| Compound | Case | Method | Remark | Result |
|---|---|---|---|---|
| Si/Ti-terminated Ti5Si3(0001) with adsorbed N2 | - | optB88-vdW//rev-vdW-DF2 | the same calculation in rev-vdW-DF2 missed its lab check; the program warned about an electronic state | Ead (negative = bound) -2.37 eV; ΔE_form (ref. NH3(g) and H2(g)) -0.83 eV |
| MoHCp(CO)3 adsorbed on Mo(110) precovered with 1.7 (Cp) per nm² | 1.75 nm² cell | optB88-vdW//rev-vdW-DF2 | the same calculation in rev-vdW-DF2 missed its lab check on clean surfaces; an adsorbed state may be short-lived; it may split as it lands | Ead (negative = bound) -5.43 eV |
| N2H4 on Ru(0001) with 5.9 preadsorbed Cl atoms per nm² | surface cell area 1.02 nm² | RPBE//rev-vdW-DF2 | the same calculation in rev-vdW-DF2 missed its lab check on clean surfaces | Ead (negative = bound) -0.89 eV; E_ads − E_ads(clean surface), positive if weaker -0.10 eV |
| octafluorocyclobutane adsorbed on bare GaN(10-10) | non-dissociative adsorption, θ = 1.01 nm⁻² | RPBE-D3//r²SCAN+rVV10 | not checked against measurements | energy of adsorption, negative when adsorption is favorable -0.33 eV |